Relaxed structures from a DFT study of P on Si's site at the C core of the 90° Shockley partial in SiC (F-43m)

They can include metastable forms and reference structures, such as a clean host or a free molecule. Learned potentials proposed many of the starting structures, and made any amorphous part.

The defect in the dipole's cell (C288PSi287, charge -1), relaxed in r2SCAN:
576
Lattice="15.0888 -15.1411 0.0158 16.9147 15.1411 -0.0209 0 0 12.3218" pbc="T T T"
Si 17.457 -12.283 0.011
C 12.05 -10.418 0.01
Si 13.834 -9.776 0.009
C 8.441 -7.886 0.018
C 13.82 -7.886 0.006
Si 15.605 -7.252 0.005
C 15.643 -5.366 0.005
C 20.923 -5.379 0.004
Si 22.692 -4.79 0.019
Si 6.604 -4.695 0.011
Si 17.428 -4.731 0.002
C 22.746 -2.896 0.021
C 27.844 -2.916 0.008
C 6.527 -2.803 0.006
C 17.54 -2.844 0
Si 2.876 -2.196 0.011
Si 14.037 -2.2 0.001
C 2.614 -0.308 0.032
C 14.302 -0.316 0.003
Si 0.81 0.322 0.004
Si 6.053 0.361 0.016
C 16.284 2.213 -0.003
C 27.262 2.155 0.005
Si 23.517 2.758 0.047
Si 29.044 2.832 -0.005
Si 12.83 2.894 -0.001
C 18.157 4.737 -0.001
C 23.549 4.676 0.033
C 12.869 4.763 0.004
Si 25.348 5.332 0.004
Si 14.633 5.374 0.001
Si 19.949 5.359 0.002
C 9.339 7.242 -0.005
C 14.637 7.255 0.004
C 19.968 7.257 0.001
Si 11.104 7.847 0.017
Si 16.402 7.886 -0.001
Si 21.757 7.889 0.007
C 11.081 9.713 0.044
C 16.363 9.776 -0.005
C 21.733 9.791 -0.004
Si 12.828 10.351 0.005
Si 18.129 10.409 -0.008
C 18.029 12.299 -0.015
Si 14.471 12.905 -0.017
Si 10.921 0.493 0.137
Si 24.509 -2.34 0.172
C 25.043 -0.479 0.654
Si 8.82 0.501 1.164
C 26.574 -0.49 1.327
C 9.411 -2.736 1.449
C 13.049 -12.937 1.547
C 14.735 -10.407 1.549
C 20.029 -10.366 1.53
Si 16.504 -9.769 1.547
C 11.126 -7.893 1.547
C 16.488 -7.885 1.545
C 21.773 -7.881 1.536
Si 12.927 -7.254 1.548
Si 23.543 -7.296 1.548
Si 18.258 -7.247 1.543
C 12.965 -5.357 1.547
C 18.291 -5.366 1.542
C 7.551 -5.299 1.547
Si 9.37 -4.663 1.509
Si 14.771 -4.729 1.544
Si 20.062 -4.75 1.544
C 20.154 -2.859 1.538
C 14.882 -2.84 1.547
Si 11.343 -2.153 1.525
Si 16.696 -2.203 1.539
C 16.946 -0.317 1.524
C 22.224 -0.345 1.485
Si 18.763 0.317 1.494
Si 30.174 0.312 1.513
C 3.259 2.229 1.533
C 13.653 2.22 1.54
C 18.963 2.205 1.526
C 8.451 2.317 1.465
Si 15.431 2.848 1.539
Si 20.783 2.815 1.53
Si 4.983 2.905 1.516
Si 10.204 2.943 1.524
C 15.499 4.738 1.541
C 20.847 4.715 1.541
C 26.234 4.652 1.54
C 10.221 4.795 1.537
Si 6.696 5.402 1.506
Si 11.992 5.377 1.543
Si 17.277 5.368 1.539
C 17.292 7.262 1.54
C 22.668 7.252 1.549
Si 13.749 7.87 1.546
Si 19.073 7.892 1.54
C 13.713 9.749 1.548
C 19.041 9.79 1.535
Si 15.464 10.393 1.536
Si 20.823 10.431 1.535
C 15.37 12.28 1.524
Si 17.11 12.93 1.524
C 16.885 14.821 1.519
Si 14.814 -12.293 1.551
Si 11.129 -9.806 1.552
Si 7.545 -7.231 1.558
C 23.54 -5.445 1.556
Si 25.291 -4.849 1.621
C 3.825 -2.812 1.555
Si 21.926 -2.282 1.553
Si 26.966 -2.334 1.555
Si 5.613 -2.145 1.568
C 5.336 -0.257 1.613
C 11.764 -0.299 1.589
Si 3.481 0.344 1.564
Si 13.51 0.326 1.559
Si 26.284 2.721 1.553
Si 22.65 5.332 1.567
C 11.989 7.243 1.555
C 25.266 -3.001 1.705
C 24.34 2.055 1.666
P 23.906 0.238 1.851
C 9.097 -0.278 2.893
Si 8.606 -2.107 3.021
C 19.561 -0.331 3.048
C 29.278 -0.338 3.012
Si 21.333 0.291 3.023
Si 27.41 0.264 2.971
Si 7.58 2.946 3.013
C 7.579 4.802 3.041
C 15.713 -12.927 3.089
Si 17.464 -12.285 3.092
C 12.047 -10.425 3.089
C 17.393 -10.402 3.087
Si 13.832 -9.78 3.088
Si 19.148 -9.758 3.08
C 8.441 -7.888 3.095
C 13.82 -7.89 3.086
C 19.129 -7.886 3.082
Si 15.605 -7.254 3.084
Si 20.891 -7.272 3.079
Si 10.236 -7.231 3.084
C 15.644 -5.368 3.083
C 20.901 -5.413 3.083
C 10.258 -5.306 3.071
Si 22.665 -4.849 3.09
Si 12.082 -4.706 3.086
Si 17.428 -4.731 3.081
Si 6.655 -4.638 3.093
C 22.682 -3.018 3.084
C 27.846 -2.902 3.102
C 12.167 -2.808 3.095
C 17.538 -2.847 3.078
C 6.646 -2.67 3.092
Si 2.868 -2.198 3.089
Si 14.03 -2.193 3.089
Si 19.321 -2.22 3.075
C 2.622 -0.307 3.087
C 14.306 -0.312 3.11
Si 0.822 0.324 3.071
Si 10.874 0.346 3.09
Si 16.111 0.321 3.083
C 11.019 2.238 3.059
C 16.29 2.212 3.076
C 21.648 2.167 3.098
C 27.241 2.159 3.067
C 5.823 2.351 3.068
Si 18.086 2.844 3.072
Si 29.034 2.822 3.062
Si 12.796 2.851 3.075
C 12.849 4.736 3.083
C 18.162 4.739 3.077
C 23.547 4.675 3.123
Si 25.349 5.328 3.087
Si 9.343 5.397 3.072
Si 14.623 5.361 3.081
Si 19.956 5.362 3.082
C 14.63 7.245 3.084
C 9.337 7.253 3.081
C 19.978 7.268 3.079
Si 11.107 7.844 3.102
Si 16.398 7.881 3.08
Si 21.772 7.905 3.084
C 11.089 9.701 3.129
C 16.36 9.771 3.076
C 21.764 9.829 3.075
Si 12.826 10.355 3.094
Si 18.125 10.406 3.073
C 18.025 12.297 3.065
Si 14.466 12.914 3.057
Si 24.365 -2.367 3.248
Si 6.017 0.5 3.215
Si 23.504 2.762 3.202
C 23.865 -0.506 3.674
Si 8.111 0.508 4.249
C 22.336 -0.496 4.375
C 8.439 2.32 4.548
C 13.035 -12.94 4.624
Si 14.807 -12.299 4.629
C 14.732 -10.411 4.629
C 20.028 -10.363 4.63
Si 11.147 -9.778 4.631
Si 16.502 -9.771 4.627
C 11.138 -7.876 4.623
C 16.486 -7.888 4.625
C 21.775 -7.878 4.62
Si 18.254 -7.251 4.622
Si 23.544 -7.284 4.636
Si 7.545 -7.231 4.637
Si 12.933 -7.247 4.624
C 12.971 -5.355 4.621
C 18.285 -5.373 4.622
C 23.541 -5.426 4.643
C 7.551 -5.302 4.632
Si 20.056 -4.761 4.621
Si 9.368 -4.665 4.622
Si 14.774 -4.729 4.624
C 20.14 -2.885 4.616
C 3.807 -2.831 4.623
C 14.889 -2.844 4.622
C 9.405 -2.737 4.619
Si 21.907 -2.326 4.606
Si 26.96 -2.272 4.633
Si 16.699 -2.203 4.618
Si 5.578 -2.146 4.628
C 26.739 -0.38 4.55
C 16.95 -0.319 4.617
Si 3.419 0.335 4.647
Si 13.446 0.337 4.644
Si 18.745 0.32 4.601
Si 30.153 0.31 4.574
C 3.252 2.229 4.622
C 13.642 2.221 4.619
C 18.95 2.209 4.615
Si 15.428 2.845 4.616
Si 20.764 2.83 4.624
Si 26.335 2.812 4.637
Si 4.979 2.91 4.62
Si 10.198 2.898 4.597
C 15.497 4.736 4.62
C 20.841 4.726 4.626
C 26.276 4.71 4.622
C 10.216 4.767 4.608
Si 22.645 5.342 4.648
Si 6.697 5.401 4.593
Si 11.986 5.367 4.625
Si 17.277 5.365 4.618
C 11.987 7.236 4.637
C 17.291 7.258 4.619
C 22.666 7.258 4.628
Si 13.749 7.864 4.626
Si 19.071 7.888 4.619
C 13.715 9.742 4.627
C 19.038 9.782 4.613
Si 15.463 10.395 4.616
Si 20.817 10.422 4.614
C 15.368 12.286 4.603
Si 17.11 12.931 4.602
C 16.887 14.824 4.585
Si 25.295 -4.826 4.683
C 25.272 -2.964 4.736
Si 11.301 -2.155 4.651
C 5.163 -0.282 4.682
C 11.582 -0.27 4.693
C 24.549 2.138 4.734
Si 24.999 0.27 4.943
C 7.826 -0.283 5.961
Si 21.513 0.272 6.05
Si 19.333 -2.216 6.149
Si 8.326 -2.138 6.093
C 19.646 -0.334 6.095
C 29.359 -0.339 6.129
Si 16.101 0.323 6.149
Si 27.568 0.267 6.085
C 21.69 2.165 6.134
C 5.874 2.257 6.144
Si 7.59 2.933 6.101
C 7.578 4.79 6.127
Si 9.345 5.386 6.147
C 18.029 12.3 6.146
Si 14.469 12.907 6.144
C 15.706 -12.927 6.171
Si 17.457 -12.284 6.173
C 12.051 -10.416 6.171
C 17.392 -10.398 6.168
Si 13.834 -9.776 6.17
Si 19.145 -9.741 6.162
C 8.443 -7.881 6.177
C 13.82 -7.885 6.167
C 19.133 -7.869 6.163
Si 15.605 -7.252 6.166
Si 20.901 -7.252 6.161
Si 10.241 -7.239 6.164
C 15.643 -5.366 6.165
C 20.923 -5.378 6.165
C 10.272 -5.33 6.151
Si 22.692 -4.785 6.181
Si 6.604 -4.695 6.171
Si 12.093 -4.715 6.162
Si 17.428 -4.731 6.163
C 22.748 -2.896 6.181
C 27.842 -2.917 6.168
C 6.527 -2.803 6.167
C 12.199 -2.826 6.16
C 17.54 -2.844 6.159
Si 2.875 -2.196 6.172
Si 14.037 -2.2 6.161
C 2.613 -0.308 6.194
C 14.302 -0.316 6.162
Si 0.809 0.322 6.167
Si 6.053 0.361 6.177
C 16.283 2.213 6.157
C 27.262 2.159 6.166
C 11.075 2.343 6.153
Si 18.08 2.844 6.155
Si 23.535 2.762 6.226
Si 29.041 2.833 6.155
Si 12.83 2.894 6.16
C 18.157 4.737 6.16
C 23.55 4.684 6.188
C 12.869 4.764 6.165
Si 25.35 5.336 6.167
Si 14.633 5.375 6.162
Si 19.95 5.359 6.165
C 9.338 7.243 6.157
C 14.637 7.256 6.166
C 19.969 7.258 6.162
Si 11.103 7.851 6.179
Si 16.402 7.887 6.16
Si 21.758 7.889 6.167
C 11.078 9.718 6.206
C 16.363 9.776 6.157
C 21.733 9.791 6.156
Si 12.826 10.353 6.166
Si 18.129 10.409 6.154
Si 24.514 -2.325 6.333
Si 10.921 0.494 6.298
C 25.046 -0.499 6.754
Si 8.821 0.501 7.325
C 26.584 -0.494 7.474
C 9.412 -2.735 7.609
C 22.173 -0.378 7.647
C 8.451 2.317 7.626
C 13.047 -12.936 7.709
Si 14.811 -12.294 7.712
C 14.735 -10.407 7.71
C 20.029 -10.366 7.691
Si 11.129 -9.8 7.713
Si 16.503 -9.769 7.708
C 11.128 -7.888 7.708
C 16.488 -7.886 7.706
C 21.773 -7.88 7.697
Si 12.928 -7.252 7.709
Si 23.542 -7.293 7.71
Si 7.545 -7.229 7.719
Si 18.257 -7.247 7.703
C 12.966 -5.355 7.708
C 18.288 -5.368 7.703
C 23.538 -5.443 7.718
C 7.551 -5.298 7.708
Si 9.371 -4.661 7.67
Si 14.771 -4.729 7.705
Si 20.059 -4.749 7.705
C 20.147 -2.866 7.697
C 3.825 -2.812 7.716
C 14.882 -2.839 7.707
Si 21.915 -2.268 7.711
Si 26.961 -2.329 7.714
Si 11.344 -2.153 7.686
Si 16.696 -2.203 7.698
Si 5.613 -2.145 7.729
C 16.944 -0.318 7.684
Si 3.481 0.344 7.725
Si 13.511 0.326 7.72
Si 18.762 0.315 7.655
Si 30.169 0.313 7.676
C 3.259 2.229 7.694
C 13.653 2.219 7.701
C 18.964 2.204 7.687
Si 26.264 2.734 7.714
Si 15.431 2.847 7.7
Si 20.789 2.811 7.692
Si 4.982 2.905 7.677
Si 10.204 2.944 7.685
C 15.499 4.738 7.702
C 20.849 4.715 7.702
C 26.242 4.667 7.7
C 10.221 4.795 7.698
Si 22.653 5.334 7.727
Si 6.696 5.403 7.667
Si 11.992 5.379 7.704
Si 17.278 5.368 7.7
C 11.988 7.245 7.716
C 17.293 7.261 7.701
C 22.668 7.254 7.709
Si 13.749 7.871 7.707
Si 19.073 7.893 7.701
C 13.712 9.751 7.709
C 19.042 9.79 7.696
Si 15.463 10.394 7.697
Si 20.823 10.431 7.696
C 15.368 12.281 7.686
Si 17.108 12.93 7.685
C 16.883 14.821 7.682
Si 25.286 -4.838 7.785
C 5.336 -0.257 7.774
C 11.765 -0.299 7.75
C 24.381 2.11 7.815
C 25.259 -2.993 7.876
Si 23.914 0.239 8.021
C 9.098 -0.278 9.054
Si 27.391 0.266 9.129
C 17.393 -10.402 9.248
Si 13.831 -9.78 9.249
Si 19.147 -9.758 9.241
C 13.82 -7.889 9.247
C 19.128 -7.887 9.243
Si 15.604 -7.254 9.245
Si 20.89 -7.271 9.24
Si 10.237 -7.228 9.245
C 15.643 -5.368 9.244
C 20.899 -5.413 9.244
C 10.258 -5.305 9.232
Si 12.083 -4.705 9.247
Si 17.426 -4.732 9.242
C 22.672 -3.015 9.248
C 17.535 -2.848 9.239
Si 2.868 -2.198 9.25
Si 19.318 -2.22 9.235
Si 8.606 -2.106 9.182
C 2.621 -0.307 9.249
C 19.549 -0.332 9.214
C 29.268 -0.337 9.176
Si 0.821 0.324 9.233
Si 16.113 0.32 9.246
Si 21.332 0.276 9.172
C 11.019 2.238 9.22
C 16.291 2.211 9.238
C 27.236 2.162 9.228
C 5.823 2.351 9.229
Si 18.088 2.842 9.232
Si 29.029 2.822 9.222
Si 7.58 2.946 9.174
Si 12.796 2.851 9.236
C 12.85 4.736 9.243
C 18.163 4.737 9.238
C 7.579 4.802 9.202
Si 25.35 5.332 9.246
Si 9.343 5.398 9.233
Si 14.623 5.361 9.242
Si 19.957 5.362 9.241
C 14.63 7.245 9.245
C 9.337 7.254 9.242
C 19.978 7.268 9.24
Si 16.398 7.881 9.241
Si 21.772 7.905 9.245
C 16.36 9.771 9.237
C 21.764 9.829 9.236
Si 18.125 10.406 9.234
C 18.024 12.297 9.226
Si 14.462 12.916 9.218
C 15.712 -12.927 9.251
Si 17.463 -12.285 9.253
C 12.047 -10.424 9.25
C 8.442 -7.884 9.257
Si 22.662 -4.843 9.251
Si 6.656 -4.638 9.255
C 27.843 -2.901 9.264
C 12.168 -2.808 9.256
C 6.646 -2.67 9.253
Si 14.03 -2.193 9.251
C 14.308 -0.312 9.272
Si 10.875 0.346 9.251
C 21.657 2.162 9.254
Si 23.522 2.766 9.339
C 23.547 4.684 9.288
Si 11.106 7.846 9.262
C 11.087 9.703 9.29
Si 12.825 10.357 9.255
Si 24.35 -2.345 9.426
Si 6.017 0.5 9.376
C 23.843 -0.513 9.889
Si 8.111 0.508 10.41
C 22.306 -0.497 10.558
C 26.718 -0.381 10.723
Si 30.148 0.309 10.734
C 8.439 2.32 10.709
C 16.884 14.824 10.747
C 13.033 -12.94 10.785
Si 14.806 -12.299 10.789
C 14.731 -10.411 10.79
C 20.028 -10.363 10.791
Si 11.147 -9.778 10.791
Si 16.501 -9.772 10.788
C 11.137 -7.876 10.784
C 16.485 -7.888 10.786
C 21.775 -7.878 10.781
Si 18.253 -7.252 10.783
Si 23.544 -7.283 10.797
Si 7.545 -7.231 10.798
Si 12.933 -7.248 10.785
C 12.97 -5.355 10.783
C 18.283 -5.375 10.784
C 23.54 -5.425 10.804
C 7.551 -5.302 10.794
Si 20.053 -4.763 10.781
Si 25.296 -4.827 10.845
Si 9.368 -4.665 10.783
Si 14.774 -4.729 10.785
C 20.132 -2.889 10.779
C 3.808 -2.831 10.784
C 14.888 -2.844 10.785
C 9.405 -2.737 10.78
Si 21.895 -2.324 10.766
Si 26.958 -2.274 10.795
Si 11.302 -2.155 10.813
Si 16.698 -2.204 10.78
Si 5.578 -2.146 10.789
C 5.163 -0.282 10.842
C 16.951 -0.319 10.784
Si 3.419 0.335 10.807
Si 13.447 0.337 10.806
Si 18.747 0.318 10.764
C 3.253 2.229 10.783
C 13.642 2.221 10.78
C 18.952 2.208 10.776
Si 15.429 2.844 10.777
Si 20.766 2.828 10.774
Si 26.334 2.813 10.798
Si 4.979 2.91 10.78
Si 10.198 2.898 10.758
C 15.497 4.736 10.781
C 20.841 4.726 10.786
C 26.275 4.711 10.783
C 10.216 4.767 10.768
Si 22.644 5.342 10.807
Si 6.697 5.401 10.753
Si 11.987 5.367 10.785
Si 17.278 5.365 10.778
C 11.987 7.235 10.797
C 17.291 7.258 10.78
C 22.666 7.258 10.792
Si 13.749 7.864 10.786
Si 19.071 7.887 10.78
C 13.715 9.742 10.787
C 19.038 9.782 10.774
Si 15.463 10.395 10.776
Si 20.817 10.422 10.775
C 15.367 12.287 10.763
Si 17.11 12.931 10.763
C 25.273 -2.966 10.904
C 11.582 -0.27 10.854
C 24.55 2.144 10.904
Si 24.974 0.275 11.102
C 7.826 -0.284 12.121
Si 21.514 0.276 12.186
Si 27.562 0.265 12.248
C 15.706 -12.927 12.332
C 17.392 -10.398 12.329
Si 19.145 -9.741 12.323
C 19.133 -7.869 12.324
Si 20.901 -7.253 12.321
Si 10.24 -7.241 12.325
C 10.272 -5.332 12.312
Si 12.092 -4.716 12.323
C 12.198 -2.827 12.322
Si 19.333 -2.217 12.311
Si 8.326 -2.139 12.254
C 19.655 -0.335 12.268
C 29.352 -0.341 12.292
Si 16.1 0.323 12.312
C 21.683 2.166 12.293
C 5.874 2.257 12.305
C 11.074 2.343 12.313
Si 18.08 2.845 12.314
Si 7.59 2.933 12.262
C 7.578 4.79 12.288
Si 9.345 5.385 12.307
